[r2SCAN] LaNbSn2 (space group Cmcm): largest atomic moment = 1.40 μB, magnetisation = 0.00 T, size of the spin polarisation at Fermi level = 0.00 %, lead of parallel spins over the best other order = -47 meV per magnetic atom
[r2SCAN+rVV10] MgMnFeS3 (space group P4/nmm): net moment = 0.0 μB/atom
[r2SCAN] Ta3N4 (space group I4/mmm): volume = 11 Å³/atom
[r2SCAN+U] BeAlVSiO4(PO4) (space group P3): largest atomic moment = 2.29 μB, magnetisation = 0.00 T, lead of parallel spins over the best other order = -1.1 meV per magnetic atom
[r2SCAN] NbAuSn2 (space group P3_121): density = 10.40 g/cm³, energy above competing phases = 2 meV/atom, cohesive energy = 4.24 eV/atom, states at Fermi level = 0.23 per eV per atom
[HSE06] BiHfCl7 (space group Pmc21): calculated least direct gap = 3.04 eV
[r2SCAN+rVV10] Hf9Ta10O16H13 (107) (space group I-4m2): surface energy = 2.0 J/m2
[r2SCAN+U] V2SiO6 (space group P42/mnm): energy of formation = -2.6 eV/atom
[r2SCAN] BaNi2P2 (space group I4/mmm): density = 5.73 g/cm³, cohesive energy = 4.51 eV/atom, states at Fermi level = 0.664 per eV per atom
[r2SCAN] W5Si2 (space group P4/mmm): density = 14.45 g/cm³, energy above competing phases = 199 meV/atom, cohesive energy = 6.96 eV/atom, states at Fermi level = 0.59 per eV per atom
[B3LYP] Mg2TaN3 (space group C2/m): energy of formation = -1.2 eV/atom
[r2SCAN+rVV10] Cu2Se (space group C2/m): density = 6.94 g/cm³, energy above competing phases = 59 meV/atom, cohesive energy = 3.75 eV/atom; vs expt.: Cu2Se (cubic, Fm-3m): density = 6.71 g/cm³; Cu2Se (phase not stated): cohesive energy = 3.34 eV per atom (heats of formation)